Computed values

Calculations on perovskite BaZrO$_{3}$:Mg,Ta (1 Mg_Zr + 2 Ta_Zr per 8 f.u.) (stress-free P4/mmm cell, most stable atomic arrangement found) with r2SCAN+rVV10 (remark: not checked against measurements; its symmetry isn't settled) yield a mean bond length of Ba of 2.933 Å, a shortest bond of Ba of 2.852 Å, an effective coordination number of Ba of 11.9, a largest displacement of Ba from its ideal site of 0.10 Å, a mean bond length of Mg of 2.139 Å and a shortest bond of Mg of 2.066 Å.